First-principles data

[Boltzmann equation in r2SCAN, with Te's mass set to 74.9] Gd3As2Te [C2/m], temperature: 300, mass of: Te, mass: 74.9 (remark: without scattering by electrons or spins; metallic, and in good metals electrons carry most of the heat; the lattice part leaves out scattering by electrons, so may be too high): Tr(κph)/3 at T = 300 K from the phonon Boltzmann equation at the r2SCAN level, with one atomic species assigned a different mass = 9.04 W/(m K), lattice thermal conductivity along the most conductive direction at 300 K (BTE, r2SCAN, atomic mass of one element changed) = 9.45 W/(m K), lowest directional κL at 300 K (r2SCAN, phonon BTE, mass of one element altered) = 8.56 W/(m K), κ_lat anisotropy ratio (max/min) at 300 K from the r2SCAN phonon BTE with mass substitution on a single element = 1.10, r2SCAN BTE isotope-pure κph at T = 300 K, averaged over directions, with one element assigned a different mass = 9.17 W/(m K), r2SCAN phonon thermal conductivity in the a direction at 300 K from Boltzmann transport theory with one element's mass artificially altered = 9.32 W/(m K)
[r2SCAN] Sn2SeS [P21/m]: rigidity modulus = 14 GPa, Young's modulus E = 36 GPa
[r2SCAN] orthorhombic ScTe5 (021) [Cmcm, orthorhombic]: surface energy per unit area = 0.14 J/m²
[r2SCAN] tetragonal LuFe2Si2 [I4/mmm, tetragonal]: rigidity modulus = 69 GPa, Young's modulus E = 177 GPa
[r2SCAN] orthorhombic Ti3Co5 [Cmmm, orthorhombic]: bulk modulus = 172 GPa
[r2SCAN] cubic Ti3Al2O (211) [P4_132, cubic]: WF = 3.66 eV
[r2SCAN+rVV10] cubic La2Rh3Bi2 (110) [I2_13, cubic]: surface energy per unit area = 0.91 J/m²
[r2SCAN+rVV10] rhombohedral In3Te2Se2 [R-3m, rhombohedral]: rigidity modulus = 17 GPa, Young's modulus E = 43 GPa